We ran B3LYP-D4/C-PCM with no outer waters on [VO2(C6H5O2)(OH)]− in water (tetrahedral, singlet, ligand bound by 1 phenolic O, protonated at phenolic O; ligand, in any protonation state: catecholate) and found that its bond length from V to the ligand's phenolic O is 1.842 Å, its bond length from V to oxo is 1.628 Å and its bond length from V to hydroxide is 1.824 Å.